hydroxylated α-cristobalite SiO2(101) (single silanols, 4.9 OH/nm²), reaction O-GaMe2* + N2O → O-GaMe(OMe)* + N2 (oxidant's insertion; following O-H* + GaMe3 → O-GaMe2* + CH4; the grafted Ga is bonded to one O and one OH of the surface), 1.63 nm² cell by r2SCAN+rVV10 (remark: charges from the smooth valence density) => Bader charge of the reacting Ga atom at the transition state 1.58 e, Bader charge of the reacting C atom at the transition state -0.19 e, Bader charge of the reacting N atom at the transition state -0.04 e, Bader charge of the reacting O atom at the transition state -0.56 e